With r²SCAN's bands fitted to HSE06's (without spin-orbit coupling), we obtain for NaSrHgBi in P42/mmc (temperature: 300, bands: hse06, carriers: holes, doping: 19) a HSE06 bandgap used in the calculation of 0.43 eV.

Calculations on wurtzite GaAs in P63mc (temperature: 300, bands: hse06, carriers: electrons, doping: 18) with r²SCAN's bands fitted to HSE06's (without spin-orbit coupling) yield a HSE06 bandgap used in the calculation of 1.36 eV.

With r²SCAN's bands fitted to HSE06's (without spin-orbit coupling), we obtain for Y3Au3Bi4 in I-43d (temperature: 300, bands: hse06, carriers: holes, doping: 19) a HSE06 bandgap used in the calculation of 0.74 eV.

With r²SCAN's bands fitted to HSE06's (without spin-orbit coupling), we obtain for wurtzite beryllium telluride (temperature: 300, bands: hse06, carriers: holes, doping: 19) a HSE06 bandgap used in the calculation of 2.92 eV.

Calculations on α-ZrNI in Pmmn (temperature: 300, bands: hse06, carriers: electrons, doping: 18) with r²SCAN's bands fitted to HSE06's (without spin-orbit coupling) yield a HSE06 bandgap used in the calculation of 2.16 eV.

With r²SCAN's bands fitted to HSE06's (without spin-orbit coupling), we obtain for Mg4GeO6 in R-3m (temperature: 300, bands: hse06, carriers: electrons, doping: 19) a HSE06 bandgap used in the calculation of 5.22 eV.

With r²SCAN's bands fitted to HSE06's (without spin-orbit coupling), we obtain for Ra3GaN3 in Pnma (temperature: 900, bands: hse06, carriers: electrons, doping: 19) a HSE06 bandgap used in the calculation of 1.03 eV.